Simulation summary

With DFT-r2SCAN, we obtain for BaGa$_2$Si$_4$ (Fddd) a density of 4.14 g/cm3, an energy relative to the most stable decomposition products of 48 meV per atom, a cohesive energy of 4.00 eV per atom and an electronic density of states at the Fermi level N(E$_F$) of 0.22 per eV per atom. Calculations on CuNi$_4$O$_5$ (C2/m) with r2SCAN+U yield a density of 6.81 g/cm3. Calculations on TiAl$_5$ (P2/m) with DFT-r2SCAN yield a density of 3.18 g/cm3, a cohesive energy of 3.99 eV per atom and an electronic density of states at the Fermi level N(E$_F$) of 0.423 per eV per atom. With DFT-r2SCAN, we obtain for Na3PO4 (R3c) a density of 2.79 g/cm3 and a cohesive energy of 4.59 eV per atom. In the lab, Na3PO4 (P-421c) shows a cohesive energy of 3550.7 kJ/mol (enthalpy of atomisation at 298 K). Calculations on Cd3Si2As2Te4 (I-42d) with r2SCAN+rVV10 yield a density of 5.53 g/cm3, an energy relative to the most stable decomposition products of 62 meV per atom and a cohesive energy of 2.97 eV per atom. Calculations on ZrNi$_2$BeBC (I4mm) with DFT-r2SCAN yield a density of 6.25 g/cm3, an energy relative to the most stable decomposition products of 208 meV per atom, a cohesive energy of 5.85 eV per atom and an electronic density of states at the Fermi level N(E$_F$) of 0.38 per eV per atom. With DFT-r2SCAN, we obtain for Au (I$\bar{4}$3d) a density of 18.37 g/cm3, an energy relative to the most stable decomposition products of 24 meV per atom, a cohesive energy of 3.40 eV per atom and an electronic density of states at the Fermi level N(E$_F$) of 0.35 per eV per atom. Experiment gives Au (Fm-3m) a cohesive energy of 3.79 eV per atom (0 K). Experiment gives Au (fcc, Fm-3m) a density of 19.32 g/cm³ (273 K). With DFT-r2SCAN, we obtain for Mo2Tc2C (R-3m) a density of 9.97 g/cm3, an energy relative to the most stable decomposition products of 196 meV per atom, a cohesive energy of 6.16 eV per atom and an electronic density of states at the Fermi level N(E$_F$) of 0.73 per eV per atom. With DFT-r2SCAN, we obtain for rock-salt ZrN (Fm$\bar{3}$m) a density of 7.25 g/cm3, an energy relative to the most stable decomposition products of 16 meV per atom, a cohesive energy of 7.18 eV per atom and an electronic density of states at the Fermi level N(E$_F$) of 0.32 per eV per atom. Measurements on ZrN (Fm-3m) find a density of 7.349 g/cm³ (NaCl type, X-ray density) and a cohesive energy of 7.25 eV per atom (NaCl type). With DFT-r2SCAN, we obtain for Tb$_2$Ni$_6$Al$_9$Sn (P6/mmm) a density of 6.20 g/cm3, an energy relative to the most stable decomposition products of 56 meV per atom and an electronic density of states at the Fermi level N(E$_F$) of 0.35 per eV per atom. With r2SCAN+rVV10, we obtain for rock-salt CaSe (Fm-3m) a density of 3.83 g/cm3 and a cohesive energy of 4.79 eV per atom. In the lab, CaSe (Fm-3m) shows a density of 3.806 g/cm³ and a cohesive energy of 776 kJ/mol (heats of formation). With DFT-r2SCAN, we obtain for Mn$_2$FeCo$_2$ (I4/mmm) a density of 7.82 g/cm3, an energy relative to the most stable decomposition products of 19 meV per atom, a cohesive energy of 4.31 eV per atom and an electronic density of states at the Fermi level N(E$_F$) of 0.18 per eV per atom. Calculations on In2O2F (Ibca) with r2SCAN+rVV10 yield a density of 6.49 g/cm3, an energy relative to the most stable decomposition products of 207 meV per atom, a cohesive energy of 4.22 eV per atom and an electronic density of states at the Fermi level N(E$_F$) of 0.13 per eV per atom. With DFT-r2SCAN, we obtain for Pt2HfO6 (P42/mnm) a density of 10.66 g/cm3, an energy relative to the most stable decomposition products of 58 meV per atom and a cohesive energy of 5.49 eV per atom. Calculations on MgZnO$_2$ (P6$_3$/mmc) with DFT-r2SCAN yield a density of 4.19 g/cm3, an energy relative to the most stable decomposition products of 266 meV per atom and a cohesive energy of 4.25 eV per atom. Calculations on 2H-WS2 (P63/mmc) with rev-vdW-DF2 yield a density of 7.61 g/cm3 and an energy relative to the most stable decomposition products of -893 meV per atom. Measurements on WS2 (P63/mmc) find a density of 7.6 g/cm³ (hexagonal, 298 K). With DFT-r2SCAN, we obtain for RbNbO$_3$ (R3m) a density of 5.48 g/cm3, an energy relative to the most stable decomposition products of 29 meV per atom and a cohesive energy of 5.82 eV per atom. With DFT-r2SCAN, we obtain for Pt$_2$SnO$_6$ (Pm) a density of 8.95 g/cm3, an energy relative to the most stable decomposition products of 56 meV per atom and a cohesive energy of 4.50 eV per atom. Calculations on GdNbO$_3$ (P2$_1$) with DFT-r2SCAN yield a density of 7.62 g/cm3 and a cohesive energy of 7.05 eV per atom. Calculations on RhCu3Be4 (Im-3m) with DFT-r2SCAN yield a density of 6.93 g/cm3, an energy relative to the most stable decomposition products of 21 meV per atom, a cohesive energy of 4.31 eV per atom and an electronic density of states at the Fermi level N(E$_F$) of 0.40 per eV per atom. Calculations on CrB-type MnB with revTPSS yield a density of 6.70 g/cm3 and an electronic density of states at the Fermi level N(E$_F$) of 0.43 per eV per atom. As measured, MnB (Pnma) has a density of 6.2 g/cm³ (288 K). Calculations on As$_4$S$_3$ (P6$_3$mc) with r2SCAN+rVV10 yield a density of 3.04 g/cm3 and a cohesive energy of 3.14 eV per atom. Measurements on As4S3 (dimorphite (II), Pnma) find a density of 3.58 g/cm³ (natural mineral). With DFT-r2SCAN, we obtain for La$_5$Ni$_4$C$_4$ (I$\bar{4}$m2) a density of 6.39 g/cm3, an energy relative to the most stable decomposition products of 10 meV per atom, a cohesive energy of 5.59 eV per atom and an electronic density of states at the Fermi level N(E$_F$) of 0.48 per eV per atom. With r2SCAN+U, we obtain for Fe2AlSb3O12 (Cmmm) a density of 5.93 g/cm3. With DFT-PBEsol, we obtain for CaLaH$_5$ (P4/mmm) a density of 3.86 g/cm3 and an energy relative to the most stable decomposition products of 15 meV per atom. Calculations on Ag$_2$Zn$_2$Fe(PO$_4$)$_3$ (C2/c) with r2SCAN+U yield a density of 5.16 g/cm3 and an energy relative to the most stable decomposition products of 11 meV per atom. With DFT-r2SCAN, we obtain for Na$_2$BaGa$_2$O$_2$N$_2$ (P4$_2$/m) a density of 5.02 g/cm3, an energy relative to the most stable decomposition products of 30 meV per atom and a cohesive energy of 4.12 eV per atom. With DFT-r2SCAN, we obtain for Ta4Rh2C (Fd-3m) a density of 14.89 g/cm3, an energy relative to the most stable decomposition products of 20 meV per atom, a cohesive energy of 7.77 eV per atom and an electronic density of states at the Fermi level N(E$_F$) of 0.85 per eV per atom. Calculations on NF$_3$ (P$\bar{3}$) with rev-vdW-DF2 yield a density of 1.93 g/cm3 and an energy relative to the most stable decomposition products of -473 meV per atom. Calculations on Rh$_2$O$_3$ (Pbcn) with DFT-r2SCAN yield a density of 8.31 g/cm3, an energy relative to the most stable decomposition products of -33 meV per atom and a cohesive energy of 4.77 eV per atom. Experimentally, Rh2O3 (Pbcn) has a density of 8.35 g/cm³ (high-pressure orthorhombic, X-ray density). With r2SCAN+rVV10, we obtain for GeSe (C2/m) a density of 4.79 g/cm3, an energy relative to the most stable decomposition products of 43 meV per atom and a cohesive energy of 3.57 eV per atom. As measured, GeSe (Pnma) has a cohesive energy of 642 kJ/mol (heats of formation). As measured, GeSe (orthorhombic, Pnma) has a density of 5.52 g/cm³. With DFT-r2SCAN, we obtain for K2Ba3Ta2W2O15 (P-3m1) a density of 7.41 g/cm3, an energy relative to the most stable decomposition products of 15 meV per atom and a cohesive energy of 6.35 eV per atom.